Calculations on the etch step HF(g) → F (on 3 Ni) + H (on 3 Ni) (HF breaking its H-F bond) on bare Ni(111) surface (periodic surface cell, 0.83 nm² in area) with r2SCAN+rVV10 yield a Bader charge of the reacting F atom at the transition state of -0.65 e and a Bader charge of the reacting H atom at the transition state of 0.13 e.
Calculations on the ligand transfer F* + SiFCl3 → Cl* + SiF2Cl2, which hands Cl to a top Al atom (originally bonded to 3 O and 3 F) on fluorine-passivated α-Al2O3(0001) with 15.3 fluorine atoms per nm² (periodic surface cell, 1.37 nm² in area) with r2SCAN+rVV10 yield a Bader charge of the reacting F atom at the transition state of -0.91 e, a Bader charge of the reacting Si atom at the transition state of 3.13 e and a Bader charge of the reacting Cl atom at the transition state of -0.74 e.
Calculations on the etch step *RuO2 + *F → RuO2F(g) (the Ru is an adatom, and takes F from the terrace) on Ru(10-10) with 9.8 F per nm² on its terrace (0.92 nm² cell) with r2SCAN+rVV10 (remark: r2SCAN+rVV10's magnetism here may be an artefact) yield a Bader charge of the reacting F atom at the transition state of -0.63 e.
With r2SCAN+rVV10, we obtain for the etch step *TaF4 + *F → TaF5(g) (the Ta is an adatom, and takes F from the terrace) on Ta(110) with 0.8 F/nm² on the terrace (periodic surface cell, 1.23 nm² in area) (remark: other bonds change too) a Bader charge of the reacting F atom at the transition state of -0.78 e.